Calculated properties

1. α-quartz SiO2 (P3221): MACE-MPA-0 (machine-learned potential) relative total energy (P6422 phase taken as zero) -3.31 meV per atom
2. hexagonal carbon dioxide (P6222, No. 180): r2SCAN relative total energy (P6422 phase taken as zero) 0.00 meV per atom
3. anatase titania: PBE+U (remark: doubtful: it includes the strain energy of another functional's geometry) relative total energy (P6422 phase taken as zero) -69.87 meV per atom